DFT results

hexagonal close-packed Zn by DFT (PBEsol) → average DOS within approximately ±0.2 eV of the Fermi level 0.181 states/eV per atom, mean Fermi velocity ⟨v$_F$⟩ 14.64 10⁵ m/s
trigonal TaCr$_3$Al$_2$C$_2$ (tantalum chromium aluminum carbide) (space group P3m1, no. 156) by DFT (PBEsol) → average DOS within approximately ±0.2 eV of the Fermi level 0.736 states/eV per atom, G$_{VRH}$ 137.1 GPa, Hill-averaged Young's modulus 334.1 GPa, elastic tensor component C$_{11}$ 373.9 GPa, elastic tensor component C$_{12}$ 93.84 GPa, elastic tensor component C$_{13}$ 122.8 GPa